| Formula | Symmetry | System | Functional | Remark | a_iso(²⁷Al) [MHz] | ²⁷Al dipolar hyperfine coupling b (A∥ = a_iso + 2b) [MHz] |
|---|---|---|---|---|---|---|
| AlN | - | point defect V_{Al}, charge 0, spin 3/2, about C3v symmetry, nucleus: Al with 4 N at 1.86 to 1.91 Å, 3.13 Å from the atom with the most spin, mean of 3 alike | DD-PBE0 on HSE06 geometries | the isotropic part lacks core polarization | -6.76 | 0.33 |
| θ-Al2O3 | C2/m | N on O's site, charge 0, spin 1/2, on the O site with 3 Al at a mean 1.79 Å, about Cs symmetry, nucleus: Al with 5 O at 1.88 to 2.02 Å and 1 N at 1.91 Å, 1.91 Å from the atom with the most spin | r2SCAN on HSE06 geometries | the isotropic part lacks core polarization | -30.8 | 0.62 |